HSE06 run on USiS (P4/nmm, #129), vanadium-on-U substitution, substitution level 1/8 finished: total spin moment per cell = 15.14 μ_B, maximum local spin moment = 1.878 μ_B
r2SCAN run on ordered Sn₀.₅GeSi₁.₅N₄ (R3m, #160), Bi-on-Ge substitution (4-fold site), substitution level 1/4 (remark: doubtful: the moment doesn't fit the electron count, so bands are partly filled on this k-mesh) finished: total spin moment per cell = 0.728 μ_B, maximum local spin moment = 0.220 μ_B
PBEsol+SOC run on Na₃InCl₆ (R-3, #148), neutral vacancy on the Cl sublattice, cell size N_atoms = 30 finished: total spin moment per cell = 1.001 μ_B, maximum local spin moment = 0.334 μ_B, maximum absolute m_orb over all atomic sites = 0.001 μ_B
LDA run on hexagonal LiO (P63/mmc), Fe substituting for Li (site 1 of 2), 1 in 36 (remark: doubtful: the moment doesn't fit the electron count, so bands are partly filled on this k-mesh) finished: total spin moment per cell = 1.149 μ_B, maximum local spin moment = 1.426 μ_B